Computed values

Task: estimate the r2SCAN+rVV10 result for NaSbCl2F4 in P-1, No. 2.
Answer: energy of formation -2.23 eV/atom

Q: What does DFT (r2SCAN) give for Pr<sub>3</sub>Al<sub>4</sub>Si<sub>6</sub> in P-3m1, no. 164?
A: The energy of formation is -0.49 eV/atom.

Q: What does DFT (r2SCAN) give for Cs4CdO3 in C2/c?
A: The energy of formation is -1.21 eV/atom.

Task: estimate the DFT (r2SCAN) result for Li<sub>2</sub>ZnIn<sub>2</sub>O<sub>5</sub> in Cm, no. 8.
Answer: energy of formation -1.85 eV/atom

Task: estimate the DFT (r2SCAN) result for Fe3CdAlB3 in Cmcm.
Answer: energy of formation -0.17 eV/atom

Task: estimate the r2SCAN+rVV10 result for BaPdAs in P6<sub>3</sub>/mmc, no. 194.
Answer: energy of formation -1.07 eV/atom

Q: What does DFT (r2SCAN) give for LaZrPtH in P4/nmm, no. 129?
A: The energy of formation is -0.81 eV/atom.

Q: What does DFT (r2SCAN) give for HoPt in Pnma, no. 62?
A: The energy of formation is -1.42 eV/atom.
In experiments on it, the formation enthalpy is -243.5 kJ/mol, or -1.262 eV/atom (298 K, high temperature calorimetry).

Task: estimate the DFT (r2SCAN) result for Fe2P-type Pt2Ge in P-62m.
Answer: energy of formation -0.36 eV/atom

Q: What does rev-vdW-DF2 give for PbGeS<sub>2</sub> in P2<sub>1</sub>/m, no. 11?
A: The energy of formation is -0.42 eV/atom.

Q: What does r2SCAN+rVV10 give for NaSbClF5 in P1?
A: The energy of formation is -2.50 eV/atom.

Task: estimate the r2SCAN+rVV10 result for Mg<sub>2</sub>GeSe<sub>4</sub> in I-4, no. 82.
Answer: energy of formation -0.92 eV/atom

Task: estimate the r2SCAN+rVV10 result for CoAuO2 in P63/mmc.
Answer: energy of formation -0.97 eV/atom

Q: What does DFT (r2SCAN) give for Ru<sub>2</sub>AlSi<sub>2</sub> in P4/mmm, no. 123?
A: The energy of formation is -0.67 eV/atom.

Q: What does r2SCAN+rVV10 give for LaIr<sub>3</sub>Si<sub>2</sub> in P6/mmm, no. 191?
A: The energy of formation is -1.00 eV/atom.

Q: What does rev-vdW-DF2 give for ThW<sub>2</sub>O<sub>8</sub> in I4/m, no. 87?
A: The energy of formation is -2.72 eV/atom.
Measurements on ThW2O8 (phase not stated) find a formation enthalpy of -710.8 kcal/mol, or -2.802 eV/atom.

Task: estimate the r2SCAN+rVV10 result for Ga3AlSbAs3 in P63mc.
Answer: energy of formation -0.38 eV/atom

Q: What does DFT (r2SCAN) give for NiZnSb<sub>2</sub> in P-3m1, no. 164?
A: The energy of formation is -0.13 eV/atom.

Task: estimate the DFT (r2SCAN) result for NaReN<sub>2</sub> in P6<sub>3</sub>/mmc, no. 194.
Answer: energy of formation -0.49 eV/atom

Task: estimate the r2SCAN+rVV10 result for Ta<sub>2</sub>Se<sub>3</sub> in P-6m2, no. 187 (spin-unpolarized).
Answer: energy of formation -0.87 eV/atom

Task: estimate the DFT (r2SCAN) result for CuScSe<sub>2</sub> in P3m1, no. 156.
Answer: energy of formation -1.28 eV/atom

Task: estimate the DFT (r2SCAN) result for BaLu<sub>2</sub>O<sub>4</sub> in Pnma, no. 62.
Answer: energy of formation -3.58 eV/atom

Task: estimate the r2SCAN+rVV10 result for SnBiAsTe in F-43m, no. 216.
Answer: energy of formation -0.13 eV/atom

Q: What does DFT (r2SCAN) give for MgBeNH in P3m1, no. 156?
A: The energy of formation is -0.74 eV/atom.

Q: What does DFT (r2SCAN) give for ScIr<sub>3</sub>B<sub>4</sub> in P6<sub>3</sub>/m, no. 176?
A: The energy of formation is -0.63 eV/atom.

Q: What does DFT (r2SCAN) give for beta-NaFeO2-type LiInS<sub>2</sub>?
A: The energy of formation is -1.14 eV/atom.

Q: What does DFT (r2SCAN) give for RbGaO in I-4m2?
A: The energy of formation is -1.14 eV/atom.

Q: What does DFT (r2SCAN) give for AgAuBe<sub>68</sub> in P3, no. 143?
A: The energy of formation is 0.02 eV/atom.

Task: estimate the DFT (r2SCAN) result for LaSm<sub>3</sub>Bi<sub>8</sub>O<sub>18</sub> in Cm, no. 8.
Answer: energy of formation -2.10 eV/atom

Q: What does DFT-PBE give for BaAg2Sn2 in I4/mmm?
A: The energy of formation is -0.41 eV/atom.

Task: estimate the r2SCAN+rVV10 result for Sc<sub>3</sub>Hf<sub>5</sub>Sb<sub>4</sub> in Amm2, no. 38.
Answer: energy of formation -0.69 eV/atom

Q: What does DFT (r2SCAN) give for ThPtZn in Pnma, no. 62?
A: The energy of formation is -0.98 eV/atom.